DFT results

H-form Si-substituted ATS-type BPO₄ by r2SCAN-D4 geometry with tabulated atomic radii => pore limiting diameter 5.1 Å